Within WC, perovskite potassium cobalt trifluoride in Pm-3m (remark: doubtful) is found to have a density of states within about 0.4 eV of the Fermi energy of 0.770 states/eV per atom.

tantalum(V) oxybromide in C2/m was studied in rVV10, where its formation energy per atom equals -1.75 eV per atom.

fcc niobium metal was studied in MACE-MPA-0 (machine-learned potential) (remark: doubtful: the cell is unstable against strain in DFT), where its stiffness matrix element C11 equals 73.89 GPa, its stiffness matrix element C12 equals 251.0 GPa and its stiffness matrix element C44 equals -61.99 GPa.

bromargyrite (silver(I) bromide) was studied in GW (G0W0 from PBE), where its computed minimum direct band gap equals 3.695 eV. In the lab, AgBr (phase not stated) shows a smallest direct gap of 4.44 eV (4.2 K, exciton peak plus binding energy, optical absorption).

Within Stillinger-Weber (force field), Hg<sub>2</sub>SSe in Pmc2<sub>1</sub> is found to have a G<sub>VRH</sub> of 21.31 GPa, an E<sub>VRH</sub> of 57.09 GPa, a ν<sub>H</sub> of 0.340, an isotropic aggregate V<sub>P</sub> of 3.312 km s⁻¹, a v<sub>t</sub> (polycrystal) of 1.632 km s⁻¹ and an elastic-constant Debye temperature T<sub>D</sub> of 182.8 K.

cubic dirubidium hexafluoromanganate (+0.8% biaxial strain in the (111) plane) was studied in AM05, where its maximum local spin moment equals 2.628 Bohr magnetons, its energy relative to the unstrained structure equals 0.141 meV atom⁻¹ and its average in-plane stress (tensile positive) equals 0.152 GPa.

Ga<sub>4</sub>BAs<sub>5</sub> in R3m was studied in DFT-PBE, where its computed bandgap energy equals 0.00 eV.

Within DFT-PBEsol, HfSiC<sub>2</sub> in P3m1 is found to have a V/N of 13.1 A^3/atom.

Within RPBE, NaBiRu2O6 in R3 is found to have a computed bandgap energy of 0.00 eV.

ThOs<sub>2</sub>Si<sub>2</sub> in I4/mmm was studied in DFT-r2SCAN (remark: without LO-TO splitting), where its top zone-centre optical mode equals 398 1/cm.

Within DFT-PBE, a sheet of BiSbSe3 (+1.2% biaxial strain in its plane) is found to have a CBM effective mass of 0.11 mₑ.

cubic lanthanum aluminum oxide in Pm-3m (+1.12% shear strain between [001] and [110]) was studied in DFT-PBE (remark: without LO-TO splitting), where its top zone-centre optical mode equals 643 1/cm.